{"compound": "filled beta-cristobalite-type CsTaN2", "space_group": "Fd-3m", "method": "HSE06+BSE", "median optical transition energy E_med [eV]": 4.456}
{"compound": "monoclinic Lu2NbVO8", "space_group": "C2", "method": "r2SCAN meta-GGA", "median optical transition energy E_med [eV]": 7.674}
{"compound": "monoclinic SrGe3Te4", "space_group": "Pm", "system": "same cell size and shape as BaGe3Te4", "method": "revTPSS", "median optical transition energy E_med [eV]": 2.464}
{"compound": "MgTe", "space_group": "F-43m", "system": "-1.5% uniaxial strain along [111]", "method": "r2SCAN meta-GGA", "median optical transition energy E_med [eV]": 5.541, "strain energy E_s [meV per atom]": 1.152, "uniaxial stress (+ tensile, − compressive) [GPa]": -0.738}
{"compound": "monoclinic Na2Se5", "space_group": "C2/m", "system": "+1.5% shear deformation between [001] and [010]", "method": "DFT (PBEsol)", "median optical transition energy E_med [eV]": 1.976, "strain energy E_s [meV per atom]": 0.086, "tangential stress [GPa]": 0.077}
{"compound": "monoclinic AgNbS3", "space_group": "P2_1/m", "method": "r2SCAN+D3(BJ)", "median optical transition energy E_med [eV]": 2.544}
{"compound": "α-PbO2-type SnO2", "space_group": "Pbcn", "system": "+2.4% uniaxial deformation along [001], cell otherwise fixed", "method": "r2SCAN meta-GGA", "median optical transition energy E_med [eV]": 9.193, "strain energy E_s [meV per atom]": 6.530, "uniaxial stress (+ tensile, − compressive) [GPa]": 7.758}
{"compound": "monoclinic Cu2SO3", "space_group": "P2_1/c", "system": "(010) in-plane biaxial strain of -0.8%", "method": "r2SCAN meta-GGA", "median optical transition energy E_med [eV]": 6.214, "strain energy E_s [meV per atom]": 0.742, "average of the two in-plane principal stresses (tension taken as positive) [GPa]": -0.996}
{"compound": "tetragonal SNF", "space_group": "P-42_1c", "system": "under an applied pressure of 2 GPa", "method": "rev-vdW-DF2", "median optical transition energy E_med [eV]": 7.697}
{"compound": "rhombohedral CsBrI6", "space_group": "R-3m", "method": "DFT (PBEsol)", "median optical transition energy E_med [eV]": 2.487}
{"compound": "tetragonal ordered SrHf0.5Ti0.5O3", "space_group": "P4/mmm", "system": "under an applied pressure of 7.5 GPa", "method": "DFT (PBEsol)", "median optical transition energy E_med [eV]": 7.353}
{"compound": "cubic perovskite LaGaO3", "method": "r2SCAN meta-GGA", "median optical transition energy E_med [eV]": 8.634}